{"compound": "amorphous multicomponent oxide with In, Ga and Zn cations in a mole ratio of 2:1:2", "system": "O atom (neighbours Ga at 1.85 Å (which has 4 O), Zn at 2.02 Å (4 O), In at 2.23 Å (4 O), In at 2.34 Å (6 O); 2.58 Å from the defect) at an O vacancy (charge +1; the missing O was bonded to 1 In, 1 Ga and 1 Zn; nearest metals In at 2.1 Å, Zn at 2.2 Å, Ga at 2.5 Å, Zn at 3.4 Å and Zn at 3.5 Å)", "method": "r²SCAN", "remark": "a learned potential made the glass; it may ionize in a larger cell; this form is never the stable one in HSE06", "Ns↑ − Ns↓ in the atom's PAW sphere [electrons]": 0.006, "atomic p spin population (PAW sphere) [electrons]": 0.050}
{"compound": "arsenic–niobium neutral-atom pair in isolation", "system": "lowest electronic state found, classical scattering by the repulsive part of the potential, As striking Nb at rest, by laboratory energy", "method": "scalar-relativistic r2SCAN", "remark": "not checked against measurements", "stopping cross section due to elastic nuclear collisions at 181 eV [eV Å²]": 402, "stopping cross section due to elastic nuclear collisions at 542 eV [eV Å²]": 746, "stopping cross section due to elastic nuclear collisions at 1806 eV [eV Å²]": 1320, "stopping cross section due to elastic nuclear collisions at 5419 eV [eV Å²]": 2130}
{"compound": "aqueous [Sn(OH)3]⁻ ion", "system": "trigonal pyramidal, singlet", "method": "ωB97M-V/SMD//B3LYP-D4 with no outer waters", "smallest Wiberg bond order among the Sn–OH bonds": 0.56, "greatest Wiberg bond index from Sn to a hydroxido ligand": 0.57}
{"compound": "scission of surface-bound CH3C into surface-bound CH3 and a carbon adatom on the Al/Ni termination of NiAl(110)", "method": "harmonic transition-state theory on RPBE//rev-vdW-DF2", "log10 of the forward rate constant in s⁻¹ at 200 °C": -3.0, "log10 of the forward rate constant in s⁻¹ at 300 °C": -0.2, "log10 of the forward rate constant in s⁻¹ at 400 °C": 1.8, "log10 of the reverse rate constant in s⁻¹ at 300 °C, per site at unit coverages": 7.8}
{"compound": "the gas-phase oxidative addition Pt(CH3)2(cod) + SiH4 → PtH(SiH3)(CH3)2(cod)", "system": "cod: 1,5-cyclooctadiene", "method": "ωB97M-V//ωB97X-D3(BJ)", "remark": "this method missed its lab check on activation energies", "activation enthalpy ΔH‡ at 298 K for the singlet pathway from isolated reactants [kJ/mol]": 57.8}
{"compound": "porous organosilicate glass (SiCOH) with two methyl groups to three Si (modelled as Si27C18O45H54)", "system": "reaction Si-O + HBr → Si-Br + H-O of one molecule with one Si-O bond, at one 1.62 Å bond picked as typical, with the attacked Si bonded to 3 O and 1 C, and the leaving O to 2 Si at an angle of 141° to the bond", "method": "rev-vdW-DF2 on r2SCAN+rVV10 geometries", "remark": "barely checked against measurements; the glass is a bond-switching model; probably about 0.2 eV too low, to judge by coupled cluster on molecules", "ETS (vs. free gas + empty glass) [eV]": 1.04, "activation energy Ea from the lowest-energy pre-reaction state at the bond [eV]": 1.38}
{"compound": "gaseous RuMe", "system": "name: methylruthenium", "method": "ωB97X-D3(BJ)", "distance between the ruthenium and carbon atoms [Å]": 2.034}
{"compound": "polar orthorhombic Pca2₁ Hf0.5Zr0.5O2 with Y on an Hf site paired with a vacant O site at the 180° domain wall on (010)", "system": "with the tetragonal pattern kept and the polar layers in register, cations ordered in planes that alternate along c, charge +1, defect at (0, 0, 0) and (0.25, -0.25, 0.25) of the non-polar parent's cell, 3-fold O site, one defect per 53 Å² of wall, wall moving with oxygen staying in its cation tetrahedron", "method": "PBEsol on r2SCAN+rVV10 geometries", "remark": "not checked against measurements", "pristine-wall migration barrier for the same area of wall [eV]": 0.127}
{"compound": "beta-Ga2O3", "space_group": "C2/m", "system": "As on O's site, charge 0, spin 1/2, on the O site with 3 Ga at a mean 1.91 Å, about Cs symmetry, nucleus: As with 3 Ga at 2.26 to 2.34 Å, part of the defect and with the most spin", "method": "DD-PBE0 on HSE06 geometries", "remark": "this charge is never the stable one; the isotropic part lacks core polarization", "isotropic hyperfine coupling to arsenic-75 [MHz]": 264, "⁷⁵As anisotropic hyperfine constant b (A∥ = a + 2b) [MHz]": 231}
{"compound": "Al(111) with 0.9 H/nm² on the terrace", "system": "etch step *Al + *H → AlH(g) (the Al is an adatom, and takes H from the terrace), 1.10 nm² cell", "method": "RPBE//r2SCAN+rVV10", "remark": "not checked against measurements", "reaction energy with the separated products as the final state [eV]": 1.27, "reaction energy with the products still adsorbed [eV]": -0.36, "product desorption energy [eV]": 1.63}
{"compound": "one Na atom on free-standing monolayer 1H-WS2 with one S vacancy in the upper face", "method": "HSE06+rVV10 on r2SCAN+rVV10 geometries", "remark": "not checked against measurements", "through-layer migration barrier for an atom landing on the upper face, relative to its landing site [eV]": 8.63, "energy barrier for penetration through the sheet from below, measured from the landing site [eV]": 8.23}
{"compound": "zinc-blende AlP", "space_group": "F-43m", "system": "Fe_i", "method": "r²SCAN", "remark": "a lower state may be missing", "number of unpaired electrons in the +2 charge state": 4, "number of unpaired electrons in the +1 charge state": 3, "number of unpaired electrons in the 0 charge state": 2, "local magnetic moment on the Fe atom in charge state +2, within its PAW sphere [μ_B]": 3.07, "local magnetic moment on the Fe atom in charge state +1, within its PAW sphere [μ_B]": 2.65, "local magnetic moment on the Fe atom in charge state 0, within its PAW sphere [μ_B]": 1.99}
{"compound": "potassium–titanium neutral-atom pair in isolation", "system": "lowest electronic state found, spin-unrestricted", "method": "scalar-relativistic r2SCAN", "twice the total spin projection (2S_z) at 1.8 Å": 3, "twice the total spin projection (2S_z) at 2 Å": 3, "twice the total spin projection (2S_z) at 2.2 Å": 3, "twice the total spin projection (2S_z) at 2.4 Å": 3, "twice the total spin projection (2S_z) at 2.6 Å": 3, "twice the total spin projection (2S_z) at 2.8 Å": 3}
{"compound": "decomposition of surface-bound AlH(CH3)Cl to surface-bound AlHCl and CH3 on aluminum-terminated Al3Ta(110)", "method": "RPBE//rev-vdW-DF2", "barrier height from the adsorbed reactant to the transition state [eV]": 0.80, "saddle-point energy with respect to the gaseous reactant [eV]": -0.53}
{"compound": "free-standing (100) slab of polar orthorhombic (Pca21) Hf0.5Zr0.5O2 with 6 cation layers", "system": "polar axis c, Hf and Zr in alternate planes, with 1 HCl taken up on each face per 26 Å² cell", "method": "r2SCAN+rVV10", "remark": "not checked against measurements", "avg. bond length (cation layer no. 1 from the +P surface) [Å]": 2.154, "avg. bond length (cation layer no. 2 from the +P surface) [Å]": 2.130, "avg. bond length (cation layer no. 3 from the +P surface) [Å]": 2.135, "avg. bond length (cation layer no. 4 from the +P surface) [Å]": 2.135, "avg. bond length (cation layer no. 5 from the +P surface) [Å]": 2.130, "avg. bond length (cation layer no. 6 from the +P surface) [Å]": 2.152}
{"compound": "HF(ads) → F(ads) + H(ads) on Rh(111) with 13.9 F atoms per nm² preadsorbed", "system": "1.01 nm² cell", "method": "harmonic transition-state theory on r2SCAN+rVV10//rev-vdW-DF2", "remark": "the same calculation in rev-vdW-DF2 missed its lab check on clean surfaces' barriers; the slab's lower magnetic state isn't used", "log₁₀ of the reaction probability per gas-surface collision at 300 °C, without blocking by the layer": -18.9}
{"compound": "amorphous Al2O3 with 7.2 OH per nm²", "system": "pyrrole adsorbed, 1.11 nm² cell", "method": "r2SCAN+rVV10", "remark": "includes a surface proton's move; one patch of a glass that a learned potential made; the slab has a lower form", "Δμz of the cell on adsorption, with z along the outward normal and positive meaning positive end outward [e Å]": -0.05, "ZPVE contribution to the adsorption energy [eV]": 0.05, "ΔS_ads (harmonic, 250 °C, 1 bar) [J/(mol K)]": -160}
{"compound": "cyclo[CCCH2CH2CCCH2CH2] adsorbed on Ir(211)", "method": "rev-vdW-DF2", "shortest interfacial C–Ir bond, adsorbate C to surface Ir [Å]": 2.09, "maximum C–C bond distance in the adsorbate [Å]": 1.59}
{"compound": "a-SiN:H with 20 at.% H (Si44N62H26 model)", "system": "one Ar atom", "method": "r2SCAN on r2SCAN+rVV10 geometries", "remark": "not checked against measurements; the glass is a bond-switching model", "activation energy for permeation, from the gas phase to the top of the easiest path through the glass (median of 5 cells) [eV]": 3.48, "migration barrier from the lowest-energy site to the highest saddle point on the most favorable path through the glass, median across 5 simulation cells [eV]": 2.80}
{"compound": "organosilicate glass (SiCOH) with one methyl group to three Si (modelled as Si30C10O55H30)", "system": "reaction Si-CH3 + H2O → Si-OH + CH4 of one molecule with one Si-CH3 bond, at one 1.83 Å bond picked as typical, with the attacked Si bonded to O at 1.61, O at 1.62, O at 1.64 and C at 1.83 Å, and the leaving C to 3 H and 1 Si at angles of 110°, 111° and 112° to the bond", "method": "r2SCAN on r2SCAN+rVV10 geometries", "remark": "the same calculation in r2SCAN+rVV10 missed its lab check on reaction energies; the glass is a bond-switching model", "energy change on reaction (starting from the free gas and the empty glass, by-product lost to the gas phase, negative if energetically favoured) [eV]": -1.21}
{"compound": "AlN", "space_group": "F-43m", "system": "indium replacing aluminum at the intrinsic stacking fault on the (111) plane, charge 0", "method": "r2SCAN (VASP)", "net atomic charge of In from Bader analysis, site nearest the fault plane [e]": 1.5, "distance from In on the site closest to the fault plane to its nearest N neighbor [Å]": 2.094, "off-center displacement of In at the site closest to the fault plane [Å]": 0.01, "Bader charge of In far from the fault [e]": 1.5, "d_min(In–N) far from the fault [Å]": 2.096, "In off-site displacement (far from the fault plane) [Å]": 0.01}
{"compound": "gas-phase dissociation SnMe3(SiCl3) → SnMe2(SiCl3) + CH3", "method": "PBE0-D3(BJ)//ωB97X-D3(BJ)", "remark": "not checked against measurements", "ΔE_diss(0 K) [eV]": 2.83}
{"compound": "the reaction hfac* → CF3CCHC(CF3)O* + O* on Al-terminated θ-CuAl2(001)", "system": "hfac: hexafluoroacetylacetonate", "method": "RPBE//rev-vdW-DF2", "remark": "the surface itself rearranges", "barrier height from the adsorbed reactant to the transition state [eV]": 0.21}
{"compound": "low quartz (SiO2)", "system": "P_Si-C_Si pair, charge 0, spin 1/2, about C1 symmetry, nucleus: O with 1 C at 1.35 Å and 1 Si at 1.62 Å, 1.35 Å from the atom with the most spin", "method": "DD-PBE0 on HSE06 geometries", "remark": "this charge is never the stable one", "a_iso(¹⁷O) [MHz]": -20.3, "anisotropic ¹⁷O hyperfine coupling constant b (A∥ = a + 2b) [MHz]": -16.4, "¹⁷O quadrupole coupling constant [MHz]": -9.62, "Voronoi atomic spin population ρ [electrons]": 0.084}